CuIrS2 [No. 12], (001) face, d_slab = 12.2 Å
functional: MACE-MPA-0+D3(BJ) (machine-learned potential)
specific surface energy: 1.05 J m-2

Sc4FeCo3 [No. 139], Rh substitutional on Co (Rh_Co) (site 1 of 2), 1-in-12 replacement
functional: r²SCAN
mean density of states in a window of roughly ±0.4 eV centred on EF: 0.534 states/eV per atom

ZrAu2Al [No. 225], (110) face, d_slab = 4.6 Å
functional: r²SCAN
mean density of states in a window of roughly ±0.2 eV centred on EF: 0.736 states/eV per atom

Mg2PdO4 [No. 74], Ca substitutional on Mg (Ca_Mg) (6-fold site), 1-in-16 replacement
functional: r2SCAN+D3(BJ)
calculated largest energy gap near the Fermi level: 0.959 eV
calculated gap between the highest occupied and lowest unoccupied levels: 0.959 eV

SrMg6Au4 [No. 187], neutral vacancy on the Au sublattice (V_Au) (9-fold site), 33-atom supercell, elemental reference states
functional: GGA-PBEsol
defect formation energy: 2.05 eV

Hf2SnSe6, neutral vacancy on the Se sublattice (V_Se) in a sheet, 36-atom supercell
functional: HSE
thickness d from the bottommost to the topmost atom: 3.474 Å
average outward breathing displacement of the defect's nearest neighbours: 0.258 Å
largest displacement magnitude among host-lattice atoms: 0.549 Å

Ag8In [I4/mmm], (100) surface, 4.3 Å film
functional: r²SCAN
specific surface energy: 1.04 J m-2

PtTe [R-3m], As substituting for Te, 1 in 14
functional: r2SCAN+D3(BJ)
remark: doubtful
substitutional energy: 0.39 eV